gas-phase dissociative electron attachment e⁻ + ZnMe2(NH3) → ZnMe(NH3) + CH3⁻ by PBE0-D3(BJ)//ωB97X-D3(BJ) (remark: not checked against measurements) => thermochemical threshold energy at 0 K 3.14 eV
BaPt2Ga2 (P21/c), r2SCAN structure, axes b < c < a by r²SCAN with spin–orbit coupling + Boltzmann transport with a constant mean free path (remark: not checked against measurements) => transverse orbital magnetoresistance Δρ/ρ (averaged over three axes, with field times mean free path at 100 T nm) 2.3 %, transverse orbital magnetoresistance Δρ/ρ (averaged over three axes, with field times mean free path at 1000 T nm) 69 %, longitudinal orbital magnetoresistance Δρ/ρ (averaged over three axes, with field times mean free path at 100 T nm) 1.0 %, longitudinal orbital magnetoresistance Δρ/ρ (averaged over three axes, with field times mean free path at 1000 T nm) 21 %
the reaction CH3NHCHCH2* → CH3NHCCH2* + H* on Ni(111) by r²SCAN+rVV10//rev-vdW-DF2 (remark: the same calculation in rev-vdW-DF2 missed its lab check) => activation barrier from the adsorbed reactant 0.56 eV, energy of the transition state relative to the gas-phase reactant -1.15 eV
gas-phase dissociative electron attachment e⁻ + InMe2(hfac) → InMe(hfac) + CH3⁻, hfac: hexafluoroacetylacetonato by B2GP-PLYP-D3(BJ)//ωB97X-D3(BJ) (remark: not checked against measurements) => thermochemical threshold energy at 0 K 2.81 eV
bare wurtzite ZnO(10-10), ordered monolayer of the phosphonic acid C12H27O3P (R-PO(OH)2 → RPO3H* + H*, R = dodecyl, H* on a surface anion), 2.98 molecules per square nanometre, with 1 in the computational cell by rev-vdW-DF2 (remark: this kind of calculation missed its lab check; such changes were mostly too negative; protons moved, so the layer isn't quite the equation's product) => change in work function on coating (the step in the vacuum level, with no band bending) 0.18 eV
amorphous indium gallium zinc oxide with an atomic ratio of In:Ga:Zn = 1:1:4, Ga atom (bonded to 4 O; 3.53 Å from the defect) at interstitial H (charge +1; as a hydroxyl; nearest metals Ga at 2.4 Å, Zn at 2.6 Å, In at 2.6 Å, Ga at 3.1 Å and Ga at 3.5 Å) by HSE06 on r²SCAN geometries (remark: such values missed their lab check; a learned potential made the glass) => quadrupole coupling C_Q of ⁷¹Ga -16.5 MHz
reaction Mo(CH3NCH2)(N(CH3)2)3* → Mo(N(CH3)2)3* + CH3NCH2* on Mo(321) by rev-vdW-DF2 (remark: this method puts whole depositions too far uphill) => reaction energy (each species adsorbed separately) -1.80 eV
conversion of HCl and Si(OH)₂(GeH₃)₂ to SiCl(OH)₂(GeH₃) and GeH₄ in an aqueous medium, solutes in molecular (undissociated) form, 1 M in pure water, implicit solvation only by r²SCAN-D4/SMD//B3LYP-D4 (remark: checked against only a few measurements) => Gibbs energy of reaction at 25 °C -102.8 kJ/mol
w-AlN:B with B at 25% of cation sites, filling adjacent (0001) cation layers successively, Al₃₆B₁₂N₄₈ supercell, cell relaxed to zero stress, no domain walls by GGA-PBEsol (remark: the same calculation in r2SCAN+rVV10 missed its lab check) => piezoelectric constant d33 5.1 pm/V, piezoelectric constant d31 -2.4 pm/V, piezoelectric constant d15 -4.0 pm/V, piezoelectric constant d33,f of a clamped film (along c) 3.72 pm/V
substitutional zinc impurity on a host site 0.7 Å below the stepped (211) face of iridium by rev-vdW-DF2 => height of Zn above the clean surface's top atoms -0.37 Å, displacement of Zn from the lattice site 0.40 Å, distance from Zn to the nearest Ir 2.66 Å, Bader charge of Zn 0.53 e, largest displacement of a host atom 0.09 Å
alpha-Al2O3 (R-3c), Pd on Al's site, net spin 2 μB at charge -1 and 1 μB at charge -2 by HISS (remark: the carrier changes its orbital on the way; such barriers missed their lab check, and real ones can be far lower) => Marcus capture barrier (electron capture at charge -1) 0.35 eV
amorphous SiCN:H with a hydrogen content of 39 at.% (simulation cell Si₃₆N₂₂C₂₈H₅₄), one Xe atom, transition state at a single cell's bottleneck: centre to nearest atom of the empty glass 0.98 Å, shortest guest–glass separation Xe···H 2.59 Å by r²SCAN+rVV10 (remark: the glass is a bond-switching model) => Bader charge of Xe 0.03 e, largest displacement of an atom of the glass 2.01 Å, strain energy of the glass 0.90 eV
Er-substituted GaN in the layered hexagonal phase, kept flat, with Er at 50% cation-site occupancy, σ = 0, single SQS configuration, Ga₂₄Er₂₄N₄₈ by r²SCAN (remark: not checked against measurements) => energy relative to the wurtzite phase 148.7 meV per formula unit
bare ruthenium(0001), reaction SiH(NMe2)3 → Si(NMe2)3* + H* (SiH(NMe2)3 = tris(dimethylamino)silane) at a full inhibitor layer of aniline (bound by aniline → C6H6N* + ½ H2; 1.9 per nm²), simulation cell cross-section 1.57 nm² by r²SCAN+rVV10 (remark: not checked against measurements; from a constrained structure, not a true saddle) => transition-state energy (relative to the separated reactants) -0.79 eV, activation barrier (from the adsorbed state) 0.19 eV
pristine RuAl (110) facet, surface Al atom (bonded to 6 Ru and 4 Al, and to As of the adsorbate; level with the adsorbate-free surface's top heavy atom) beside reacted AsH3 (split into AsH (on Al and Ru) and 2 × H (on Ru)), adsorbate coverage of 1.00 per nm² by RPBE ΔSCF on r²SCAN+rVV10 geometries (remark: its lab check passed, but had no case like this; its calibration, in a metal, may not carry over; other products may be lower) => core-level Al 2p3/2 binding energy (from the Fermi level, calibrated to one measured line) 72.12 eV
dissociation of Mn(OH)(CO)₃⁺ into Mn(OH)(CO)₂⁺ and CO in the gas phase by ωB97M-V//ωB97X-D3(BJ) (remark: not checked against measurements; far from the other functionals) => dissociation energy at 0 K 0.64 eV
reactant adduct in the vapor-phase protolysis step MoCl₄ + CH₃OH → Mo(CH₃O)Cl₃ + HCl, triplet spin state by PBE0-D3(BJ)//ωB97X-D3(BJ) (remark: not checked against measurements) => enthalpy at 298 K relative to the separated reactants -70.5 kJ/mol
scandium-doped wurtzite AlN (8.33% of cation sites), uniform switching path through layered-hexagonal, (0001) film, ε_biax = -3%, one quasirandom Al₄₄Sc₄N₄₈ cell by HSE06 on r²SCAN+rVV10 geometries (remark: not checked against measurements) => switching barrier 637.7 meV per formula unit
elementary step SiH₂I* → SiH₂* + I* on the Ni-terminated (100) surface of δ-Ni₂Si (axes b < a < c) by RPBE//rev-vdW-DF2 (remark: a pose with a barely broken bond is lower) => activation barrier from the adsorbed reactant 0.44 eV
model native oxide of Cu: Cu₂O(100), bridging OH coverage 5.6 per nm², reaction O-H* + Ru(tmm)(CO)3 → O-Ru(CO)3(tmm·H)* (Ru(tmm)(CO)3 = tricarbonyl(trimethylenemethane)ruthenium) at a full inhibitor layer of acetylacetone (enol) (bound by Hacac + OH* → C5H7O2* + H2O; 2.8 per nm²), less one molecule per cell,, simulation cell cross-section 1.43 nm² by HSE06-D3(BJ)//r²SCAN+rVV10 (remark: not checked against measurements) => transition-state energy (relative to the separated reactants) 0.77 eV, activation barrier (from the adsorbed state) 1.48 eV, shift of the transition-state energy by the inhibitor (inhibited less uninhibited surface, each at its best site) 0.46 eV, reaction energy (from the separated reactants to the adsorbed products) 0.30 eV
nickel monoaluminide (Pm3̄m, No. 221), freestanding 1.07-nm-thick (111)-oriented thin film, 13 atomic layers, Al-terminated on both sides, ordered Cl adlayer of 7.1 atoms/nm² on the top surface by r²SCAN => height of Cl above the film's highest atom 2.08 Å, shortest distance from adsorbed Cl to Al 2.08 Å
Cl substituting for Si at the coincidence interface of tetragonal WSi2(110) with Si-terminated 3C-SiC(111), area per solute 0.71 nm², supercell with 4:9 surface cells, rotation angle 0.2°, in-plane strains in SiC of -1.7% and -2.5% by RPBE (remark: the same calculation in r2SCAN missed its lab check; an idealized interface, with no sites tried inside the SiC; includes a transfer of charge that parted faces wouldn't have) => Rice-Wang change in the work of separation per solute atom (negative if embrittling) (solute on the SiC fracture surface) -2.84 eV
Br-terminated Si(111) with one Br per top-layer Si atom, etch step (*Si)3SiBr + HBr(g) → (*Si)2SiBr2 + *SiH (HBr breaking the Si-Si back bond), 1.15 nm^2 surface supercell by rev-vdW-DF2//r²SCAN+rVV10 (remark: r2SCAN+rVV10 missed its lab check on barriers; a lower path may exist) => activation barrier (from the adsorbed state) 3.80 eV, transition-state energy (relative to the separated reactants) 3.62 eV, reverse barrier 1.29 eV, overall barrier (largest rise from any state to a later one) 3.80 eV
gaseous RhH(PF3)2, name: hydridobis(trifluorophosphine)rhodium by ωB97X-D3(BJ) => Rh-H distance 1.519 Å, Rh-P distance (center to ligand) 2.180 Å, H-Rh-P angle 81 degrees, P-Rh-P angle 143 degrees
the aqueous cleavage of the Si-H bond of SiH2(GeH3)-H (a cluster model of SiGe) by HF, 3 further explicit waters, etchant at 1 mol/L, associative path by PBE0-D3(BJ)/SMD//B3LYP-D4 (remark: this method missed its lab check; the change with temperature is unreliable) => log10 of the Eyring rate per bond in s⁻¹ (80 °C, 1 mol/L of etchant) 0.3
IGZO (P2/m, No. 10), indium vacancy, cation-ordered structure, lowest-energy configuration for each charge state by DD-r²SCAN (remark: not checked against measurements) => transition level above valence band (-2/-3) 2.15 eV, pressure coefficient of the transition level's height above the valence band (-2/-3) -2 meV/GPa, pressure coefficient of the transition level's depth below the conduction band (-2/-3) 25 meV/GPa
gaseous Mo(CO)(NH3)⁺, sextet, cation of: ammine(carbonyl)molybdenum by ωB97X-D3(BJ) => zero-point energy 1.252 eV, lowest harmonic wavenumber 69 cm-1, highest harmonic wavenumber 3558 cm-1
a (110) superlattice of rutile TiO2 and HfO2, 3 and 1 cation planes in turn, stress-free, space group Pm by r²SCAN+rVV10 (remark: not checked against measurements; the rutile cell can't hold a distortion that may lower it) => share of O in the valence band edge 0.99, share of Ti in the conduction band edge 0.95
BPSG (Si₂₈B₆P₄O₇₅ model, Si:B:P = 14:3:2), reaction Si-O + H2O → Si-OH + H-O of one molecule with one Si-O bond, one site chosen for a low-lying TS, d(Si–O) = 1.62 Å, ∠Si–O–Si = 133°, 4 O on the attacked Si, 2 Si on the leaving O by rev-vdW-DF2 on r²SCAN+rVV10 geometries (remark: the same calculation in r2SCAN+rVV10 missed its lab check on reaction energies; the glass is a bond-switching model) => reaction energy (from the free gas and the empty glass, negative if favourable) -0.54 eV
intermediate of the gas-phase ligand exchange IrCp(CO)2 + AlH3 → IrH(CO)2 + AlH2Cp, in the singlet state, with the new bonds and those yet to be cleaved by ωB97M-V//ωB97X-D3(BJ) (remark: not checked against measurements) => enthalpy at 298 K relative to the separated reactants -55.9 kJ/mol
amorphous indium gallium zinc oxide with an atomic ratio of In:Ga:Zn = 2:3:1, metal with a share of the trapped electrons at an O vacancy (charge 0) by LAK on r²SCAN geometries (remark: such values missed their lab check, which had only other elements; a learned potential made the glass; some sites may ionize in a larger cell) => size of the quadrupole coupling C_Q of ¹¹⁵In (mean over 5 sites where that is In) 258 MHz, size of the quadrupole coupling C_Q of ¹¹⁵In (lowest of 5 sites where that is In) 102 MHz, size of the quadrupole coupling C_Q of ¹¹⁵In (highest of 5 sites where that is In) 340 MHz, scatter (1σ) of the size of the quadrupole coupling C_Q of ¹¹⁵In (over 5 sites where that is In) 92 MHz
gas-phase DEA reaction SO₂Cl + e⁻ → SO₂ + Cl⁻ by r²SCAN-D4//ωB97X-D3(BJ) (remark: not checked against measurements) => thermochemical threshold energy at 0 K -2.69 eV